1. gaseous OCH3, name: methoxy radical: ωB97M-V//ωB97X-D3(BJ) change in the cation's energy on relaxing from the neutral's geometry (the cation is rearranged) -3.70 eV, change in the anion's energy on relaxing from the neutral's geometry -0.16 eV
2. Ru (P63/mmc), jump of one solute Ta atom into a neighboring Ru vacancy, 2.7 Å jump with fractional vector 1, 1, 0: LAK + a wind-force scattering model (remark: the same calculation in r2SCAN missed its lab check; its sign is often wrong in transition metals) electron-wind coefficient K, the wind's effective charge times the resistivity (negative if pushed along the electron flow) (current along the jump) 113 μΩ cm
3. CCC* → C2* + C* reaction on aluminum-terminated θ-CuAl2(001): RPBE//rev-vdW-DF2 (remark: not checked against measurements; the surface itself rearranges) reaction energy (each species adsorbed separately) 0.15 eV
4. hydroxylated monoclinic HfO2(-111), with 2.3 terminal OH and 2.3 bridging OH per nm², band of the O-H stretch of hydrogen-bonded OH bonded to two Hf (the lower in wavenumber of 2 such; one mode per cell) at the reacting site after the step O-H* + MoO2Cl2 → O-MoO2Cl* + HCl, 1.3 nm² cell: DFT-PBEsol (remark: the product may have lower forms) mean length of the stretching bonds 1.022 Å
5. a-In–Ga–Zn–O with cation ratio In:Ga:Zn = 5:1:3, metal with a share of the trapped electrons at interstitial H (charge -1; with two electrons trapped on metals): DFT-r2SCAN (remark: such values missed their lab check, which had only other elements; a learned potential made the glass; most sites may ionize in a larger cell; some sites aren't minima in HSE06; most sites include a lasting rearrangement of the glass; most sites are probably less stable than at charge +1) size of the quadrupole coupling C_Q of ¹¹⁵In (mean over the 5 sites where it's bonded to 5 O) 208 MHz
6. bare (100) surface of TiN, ordered monolayer of the phosphonic acid C4H11O3P (R-PO(OH)2 → RPO3H* + ½ H2, R = butyl), 3.74 molecules per nm², 1 per cell: r2SCAN+rVV10 on rev-vdW-DF2 geometries (remark: this kind of calculation missed its lab check; such changes were mostly too negative) change in work function on coating 0.56 eV
7. a-InGaZnO4 obtained at a quenching rate of 3 K ps⁻¹, O atom (bonded to 2 Ga and 2 Zn; 2.41 Å from the defect) at interstitial H (charge -1; as H on metal; nearest metals Ga at 1.6 Å, Zn at 2.0 Å, Zn at 2.4 Å, Ga at 3.1 Å and Zn at 3.1 Å): DFT-r2SCAN (remark: not checked against measurements; a learned potential made the glass; usually not the lowest form at this charge; without the cell's charged background, about 0.2 eV higher per unit of positive charge; with the core hole its sign may differ) initial-state O 1s binding-energy shift (relative to its element's mean in the defect-free film) 0.72 eV, initial-state O 1s binding-energy shift (relative to the same atom without the defect) 0.00 eV
8. LaCuAl3 (I4mm), r2SCAN structure: LAK ballistic conductance per area (across the (001) plane) 0.325 ×10¹⁵ S/m², ballistic conductance per area (across the (100) plane) 0.396 ×10¹⁵ S/m², ballistic conductance per area (across the (110) plane) 0.367 ×10¹⁵ S/m², ballistic conductance per area (across the (101) plane) 0.396 ×10¹⁵ S/m², ballistic conductance per area (across the (111) plane) 0.370 ×10¹⁵ S/m²
9. a free-standing (110) film of 7 cation layers cut from zinc blende (F-43m) ZnO, indexed on a 4.5 × 4.5 × 4.5 Å cell, bare: r2SCAN+rVV10 (remark: not checked against measurements) surface energy (mean of both faces) 1.34 J/m², energy relative to the bulk wurtzite (P63mc) phase 366.3 meV per cation, energy of the crystal that it was cut from relative to the bulk wurtzite (P63mc) phase 17.1 meV per cation, magnitude of the difference between its faces' vacuum levels 0.00 eV
10. the reaction PhMe* → cyclo[C(CH2)CHCHCHCHCH]* + H* on Mo(110): r2SCAN+rVV10//rev-vdW-DF2 (remark: the same calculation in rev-vdW-DF2 missed its lab check) activation barrier from the adsorbed reactant 0.23 eV, energy of the transition state relative to the gas-phase reactant -2.64 eV
11. SiHCl3 adsorbed on Si(100)-(2×1), with one OH and one H on each dimer, and every OH on the same side of the row, coverage 0.85 per nm², intact: ωB97M-V//r2SCAN+rVV10 (remark: not checked against measurements; at best metastable, as a reacted form is lower in r2SCAN+rVV10) adsorption energy (negative if bound) -0.49 eV
12. Dy-doped rutile TiO2 with 2 Dy replacing Ti and 1 O vacancy per 12 formula units, lowest arrangement found, stress-free, space group P1: DFT-PBEsol (remark: not checked against measurements; the rutile cell is partly reconstructed; the rutile cell can't hold a distortion that may lower it) lowest zone-center optical phonon (35-atom cell, no LO-TO splitting) 40 cm-1, highest zone-center optical phonon (35-atom cell, no LO-TO splitting) 830 cm-1